* diffusion of the pair of substitutional C and a vacancy on Si sites along the (211) twin boundary in C11b WSi2: RPBE (remark: not checked against measurements) segregation energy referenced to the identical defect in bulk WSi2 (negative values favor segregation) -1.08 eV